formula	system	functional	remark	result
W(110) (clean surface)	reaction Hf(NMe2)4 → Hf(NMe2)3* + NMe2* (Hf(NMe2)4 = tetrakis(dimethylamido)hafnium) at a full inhibitor layer of butanethiol (bound by BuSH → C4H9S* + ½ H2; 6.1 per nm²), less one molecule per cell,, 1.48 nm² periodic slab, gas held at 10 Pa	transition-state theory on r2SCAN+rVV10	not checked against measurements; from a constrained structure, not a true saddle; the final products' energy is unknown; the reference layer relaxed to a lower form; with estimated vibrations	log10(r_net / s⁻¹) per site at 150 °C, competing reactions neglected -65.4; log10(r_net / s⁻¹) per site at 250 °C, competing reactions neglected -54.3; log10(r_net / s⁻¹) per site at 350 °C, competing reactions neglected -46.7
amorphous SiO2 with 4.1×10¹⁴ OH/cm²	reaction O-H* + Ru(EtCp)2 → O-Ru(EtCp)* + EtCpH (Ru(EtCp)2 = bis(ethylcyclopentadienyl)ruthenium) at a full inhibitor layer of 1,2,4-triazole (bound by triazole + OH* → C2H2N3* + H2O; 3.4 per nm²), less one molecule per cell,, 1.45 nm² periodic slab, gas held at 10 Pa	transition-state theory on optB88-vdW//r2SCAN+rVV10	not checked against measurements; one patch of a glass that a learned potential made; the slab has a lower form; with estimated vibrations	log10(r_net / s⁻¹) per site at 150 °C, competing reactions neglected -14.3